Computed values

When fcc Ni is calculated with PET-OMat-S (machine-learned potential), the bulk modulus is 207 GPa. Experimentally, it has a bulk modulus of 176 GPa (polycrystal, annealed, commercial purity).
We ran CHGNet 0.3.0 (machine-learned potential) on BiNiSc in F-43m (on the lattice of ScNiSb) and found that its bulk modulus is 106 GPa.
When NbW5 in Cmmm is calculated with PET-OMAD-S (machine-learned potential), the bulk modulus is 269 GPa.
When 3R-WS2 in R3m is calculated with GFN1-xTB (tight binding), the bulk modulus is 62 GPa. In experiments on WS2 (P63/mmc), the bulk modulus is 61 GPa.
We ran PET-OMat-S (machine-learned potential) on BaMgO6ReSr in F-43m and found that its bulk modulus is 128 GPa.
We ran PET-OMat-S (machine-learned potential) on Ga2IrRu in P4/mmm and found that its bulk modulus is 206 GPa.
When AlIn2P3 in P3m1 is calculated with GFN1-xTB (tight binding), the bulk modulus is 68 GPa.
When Al2CuRu in P4/mmm is calculated with PBEsol, the bulk modulus is 178 GPa.
When Pt2Co3Si10 in R-3m is calculated with PET-OMat-S (machine-learned potential), the bulk modulus is 142 GPa.
When TiSiO4 in Cmmm (on the lattice of SnSiO4) is calculated with PBEsol, the bulk modulus is 178 GPa.
When PbAl7 in P4/mmm is calculated with PET-OMat-S (machine-learned potential), the bulk modulus is 55 GPa.
We ran EAM (force field) on Mo3Ni in P2/m and found that its bulk modulus is 187 GPa.